DFT-PBEsol predicts that N3Nb2Ti2 (space group No. 139) has a density of states within about 0.2 eV of the Fermi level of 0.453 states/eV per atom, a shear modulus (Hill average) of 162.2 GPa, a Young's modulus (Hill average) of 406.9 GPa, an elastic constant C11 of 554.3 GPa, an elastic constant C12 of 126.9 GPa and an elastic constant C13 of 135.9 GPa.
PET-MAD-S 1.6 (machine-learned potential) gives AlCu2Sr (space group No. 166) a shear modulus (Hill average) of 27.07 GPa, a Young's modulus (Hill average) of 69.36 GPa, an elastic constant C11 of 134.1 GPa, an elastic constant C12 of 46.06 GPa, an elastic constant C13 of 19.25 GPa and an elastic constant C33 of 70.75 GPa.
HSE06+D3 gives ClFILa (space group No. 160) (+0.75% isotropic strain within the (0001) plane) a volume of 28.6 Å³ per atom.
r2SCAN+D3(BJ)-ATM gives AlNbO4 (space group No. 13) a volume of 10.0 Å³ per atom.